Computed values

## diffusion of the pair of substitutional Ge and a vacancy on Si sites along the Σ5 (210)[001] symmetric tilt grain boundary in diamond-cubic Si, charge state 0
HSE06 results
remark: not checked against measurements
defect formation energy difference ΔEf (segregated minus in bulk Si, negative if bound): -2.02 eV

## amorphous SiO2 with 4.1 OH per nm², reaction [C2H3O2]* + Hf(OiPr)4 → OiPr* + [C2H3O2]Hf(OiPr)3 (Hf(OiPr)4 = tetraisopropoxohafnium) at a full inhibitor layer of acetic acid (bound by AcOH + OH* → C2H3O2* + H2O; 3.4 per nm²), less one molecule per cell,, 1.45 nm² cell
r²SCAN+rVV10 results
remark: an unconfirmed saddle; one patch of a glass that a learned potential made; the slab has a lower form
qB(reacting Si, TS) from Bader charge analysis: 3.31 e
qB(reacting Hf, TS) from Bader charge analysis: 2.68 e

## aqueous acid–base equilibrium [MoOF4(HF)] ⇌ H⁺ + [MoOF5]⁻
ωB97M-V/SMD//B3LYP-D4 with no outer waters and a literature proton hydration energy results
remark: this method missed its lab check; the method's mean absolute error on like measurements is 4.1 log units
acid dissociation constant (pKa) at 25 °C: -13.0
standard Gibbs free energy change for the reaction at 25 °C: -74.3 kJ mol⁻¹

## CH2(ads) → CH(ads) + H(ads) on Ir(111) at a C precoverage of 3.9 nm⁻², cell cross-section 1.03 nm^2
optB88-vdW//rev-vdW-DF2 results
remark: the same calculation in rev-vdW-DF2 missed its lab check on clean surfaces' barriers; the layer rearranges into a lower form than its reference; the search may have missed a lower arrangement of the layer
reverse activation barrier from the separately adsorbed products: 0.53 eV

## WSi2 [I4/mmm], C11b, uniaxial tension along [001] superimposed on a constant 8 GPa hydrostatic pressure, remaining stresses relaxed, stress and strain zeroed at the hydrostatic state
RPBE results
remark: past the first instability in r2SCAN
tensile Cauchy stress σ at a strain of 25%: 38.2 GPa

## H/GaN(000-1), reaction GaCH3(g) + H* → GaH(CH3)* (insertion in a surface bond) at a surface N atom, 0.75 ML H coverage, 1.05 nm² surface cell
HSE06-D3(BJ)//r²SCAN+rVV10 results
remark: not checked against measurements
forward reaction barrier from the adsorbed state: 1.24 eV
transition state energy with respect to the isolated reactants: -0.18 eV
reverse activation barrier Ea(rev): 1.38 eV

## Cu3Au [Pm-3m], glide on (111) with slip vector 1/6[11-2], glide-plane interlayer distance 2.09 Å, compressed 3% perpendicular to the slip plane, enthalpy at that constant normal stress
r²SCAN results
magnitude of the slip vector: 1.524 Å

## SiO2 on Si0.75Ge0.25(001) strained to Si, Si dangling bond (backed by two Si and one Ge, a centre of the Pb family) near the interface, 0.9 Å into the Si0.75Ge0.25 from interface 1, total charge -1, reaction: Si-H + H in a bond of the channel → bare Si + H2
r²SCAN + harmonic transition-state theory results
remark: one path at one site in one model; the bonds that change differ from those named; the products have a lower arrangement; only H's modes are counted; no tunnelling; the same calculation in HSE06 missed its lab check
deuterium kinetic isotope effect (kH/kD) for the backward reaction at 125 °C: 3.3
deuterium kinetic isotope effect (kH/kD) for the backward reaction at 400 °C: 2.5

## Al3Sc [Pm-3m], point defect Ru_Sc
RPBE on r²SCAN geometries results
remark: not checked against measurements
Ru impurity formation energy, referenced to bulk Ru and bulk Sc: 1.36 eV

## Ru [P63/mmc], point defect W_Ru
PBEsol on r²SCAN geometries results
remark: not checked against measurements
solution energy of W relative to bulk W: -0.28 eV

## two-atom system of uncharged Be and Te in free space, lowest electronic state found, head-on collision, vs. center-of-mass energy
scalar-relativistic LDA results
remark: not checked against measurements
r_min at 1 eV: 1.560 Å
r_min at 3 eV: 1.487 Å
r_min at 10 eV: 1.323 Å
r_min at 30 eV: 1.087 Å
r_min at 100 eV: 0.806 Å
r_min at 300 eV: 0.586 Å

## atomic F adsorbed on hydroxylated α-Al2O3(1-102), with 4.1 terminal OH and 4.1 bridging OH per nm², areal density of adsorbates: 0.82 nm⁻²
r²SCAN+rVV10 results
remark: a bond of the surface opens
q_ads (Bader, net): -0.89 e
vacuum-level change caused by the adsorbate: 0.41 eV
absolute value of the Hirshfeld magnetic moment on the adsorbate: 0.00 Bohr magnetons

## Cp adsorbed on Si-terminated CoSi2(111) precovered with 16.1 Si per nm², cell cross-section 1.12 nm^2
rev-vdW-DF2 results
shortest C–Si bond length between adsorbate and surface: 1.98 Å
longest C–C bond in the adsorbed species: 1.57 Å

## Si–Si bond rupture in aqueous medium with F⁻ as the etching species (silicon represented by the cluster Si(SiH3)2(OH)–SiH3), 4 additional explicit water molecules, 1 M etchant, associative pathway, not the lowest path found
r²SCAN-D4/SMD//B3LYP-D4 results
remark: this method missed its lab check
Gibbs free energy barrier at 25 °C (largest rise from the reactants or any preceding minimum): 63.4 kJ mol⁻¹

## monoclinic ZrO2, Ge_Zr-F_O pair, -1 charge state, on the oxygen site with 3 zirconium neighbors between 2.05 and 2.16 Å
r²SCAN results
O QTAIM charge (single atom, 3.6 Å from the defect centre, lower-valued of 2 site types there): -1.37 e
average Bader charge of 2 O atoms 3.6 Å from the defect center (higher-valued of 2 types at that distance): -1.31 e
atoms-in-molecules (AIM) charge of one oxygen atom 3.8 Å from the defect's center: -1.36 e
average Bader charge of 2 O atoms 5.0 Å from the defect center: -1.30 e

## gaseous IrOI⁺, doublet, cation of: iodooxoiridium
ωB97X-D3(BJ) results
remark: a ground state's spin is unsure
Hirshfeld charge q(Ir): 0.61 e
Hirshfeld charge q(O): -0.03 e
Hirshfeld charge q(I): 0.42 e
integrated spin density on the Ir atom (Hirshfeld partitioning): 0.83
integrated spin density on the O atom (Hirshfeld partitioning): 0.58
integrated spin density on the I atom (Hirshfeld partitioning): -0.41